Simulation summary

formula	symmetry	functional	directionally averaged hole effective mass (harmonic mean) [m₀]
AlNbO4	P21/c, no. 14	PW91	1.507